First-principles data

Ru(CH2C(CH)CH2)(CO)3 adsorbed on Ru/Si-terminated CsCl-type RuSi(110); rev-vdW-DF2; nearest-neighbour Ru_ads–Si_surf distance 2.41 Å; d_min(Ru_ads-Ru_surf) 2.85 Å; nearest-neighbour C_ads–Si_surf distance 1.88 Å; nearest-neighbour C_ads–Ru_surf distance 2.12 Å; longest intra-adsorbate C-C bond length 1.48 Å; largest Ru-C bond length inside the adsorbate 2.34 Å
Ru(acac)(CO)2 adsorbed on Ru(0001) precovered with 15.7 Si per nm², 1.59 nm² cell, acac: acetylacetonate; rev-vdW-DF2 (remark: the search may have missed a lower arrangement of the layer); nearest-neighbour Ru_ads–Si_surf distance 2.38 Å; nearest-neighbour O_ads–Si_surf distance 1.68 Å; longest intra-adsorbate C-C bond length 1.50 Å; Ru–O bond length in the adsorbate 2.28 Å; largest C-O bond length inside the adsorbate 1.35 Å; Ru–C bond length in the adsorbate 1.91 Å